Computed values

According to HSEsol, ordered Ga₀.₈In₀.₂N in R3̄m (-0.5% (0001) biaxial strain) (remark: doubtful: the k-points may have missed a band edge, or a crossing of bands) has a theoretical band gap Eg of 1.73 eV. Measurements on Ga0.8In0.2N (alloy, P63mc) find a band gap of 2.4 eV (film, 298 K, n-type, corrected for Fermi energy using interpolated electron mass, resonant Raman scattering).